First-principles data

| compound | theory | remark | enthalpy of reaction at 298 K [kJ mol⁻¹] |
|---|---|---|---|
| the gas-phase addition WOF4 + SiH2Cl2 → W(SiH2ClO)ClF4 | PW6B95-D3(BJ)//ωB97X-D3(BJ) | not checked against measurements | -35.6 |